DFT results

According to ωB97X-D3(BJ), gaseous AuCl(C2H4) (name: chloro(ethylene)gold) has a Au-Cl distance of 2.254 Å, a Au-C distance (center to ligand) of 2.164 Å and a C2H4-Au-Cl angle of 180 degrees.